DFT results

Ba4Bi3 (space group I-43d), (111) in-plane biaxial strain of +0.75% by PBEsol (remark: doubtful) => electronic density of states near the Fermi level (within about 0.4 eV) 0.618 states/eV per atom
Ta3WC4 (space group P-1), C2/m site ordering, fraction of unlike pairs = 42% by TPSS => electronic density of states near the Fermi level (within about 0.4 eV) 0.319 states/eV per atom
HfTi3Si8 (space group C222), +2% biaxial strain in the (001) plane by PBEsol => electronic density of states near the Fermi level (within about 0.4 eV) 0.357 states/eV per atom
ZrTaSi2 (space group Pmc21) by PW91 => electronic density of states near the Fermi level (within about 0.4 eV) 0.446 states/eV per atom
Mn2HgSn (space group Pmmm), (100) in-plane biaxial strain of +4.5% by PBE => electronic density of states near the Fermi level (within about 0.4 eV) 0.689 states/eV per atom, maximum atom-resolved spin moment 3.642 Bohr magnetons, E(ε) − E(0) 20.19 meV per atom, half-trace of the in-plane stress tensor (compression negative) 3.938 GPa
Al3B5N4P4 (space group Cm), -3% [100] uniaxial strain by PBE+D3(BJ) => electronic density of states near the Fermi level (within about 0.4 eV) 0.143 states/eV per atom, E(ε) − E(0) 4.765 meV per atom, stress along the uniaxial loading direction (positive for tension) -4.261 GPa
NbW (space group I41/amd) by PBEsol => electronic density of states near the Fermi level (within about 0.4 eV) 0.697 states/eV per atom
TiRuIr2O8 (space group Pmmm) by LAK => electronic density of states near the Fermi level (within about 0.4 eV) 0.451 states/eV per atom
Ta4Ru2C3N3 (space group P-62m), on the lattice of Ta4Nb2C3N3 by PBE (remark: doubtful) => electronic density of states near the Fermi level (within about 0.4 eV) 0.562 states/eV per atom
BaLa2Cu2O6 (space group I4/mmm), lattice parameters set to SrLa2Cu2O6 values by PBE+D3 => electronic density of states near the Fermi level (within about 0.4 eV) 0.194 states/eV per atom
CoIn3 (space group P42/mnm), lattice parameters set to RhIn3 values by PBE => electronic density of states near the Fermi level (within about 0.4 eV) 0.488 states/eV per atom
CoNi3Si8 (space group Pm-3m), +1.5% biaxial strain in the (001) plane, other dimensions held by PBEsol (remark: doubtful) => electronic density of states near the Fermi level (within about 0.4 eV) 0.189 states/eV per atom, E(ε) − E(0) 6.300 meV per atom
NbTi2Mo3N6 (space group P3m1), external pressure of 5 GPa by PBE => electronic density of states near the Fermi level (within about 0.4 eV) 0.523 states/eV per atom
Au2CuSn3 (space group P-3m1) by r²SCAN => electronic density of states near the Fermi level (within about 0.4 eV) 0.330 states/eV per atom
ordered W0.75Mo0.25Ge0.25Si1.75 (space group Amm2), (010) plane strained biaxially by +3%, remaining dimensions unchanged by r²SCAN => electronic density of states near the Fermi level (within about 0.4 eV) 0.144 states/eV per atom, E(ε) − E(0) 40.52 meV per atom, half-trace of the in-plane stress tensor (compression negative) 14.79 GPa
PbGe5C2 (space group P3m1) by revPBE => electronic density of states near the Fermi level (within about 0.4 eV) 0.185 states/eV per atom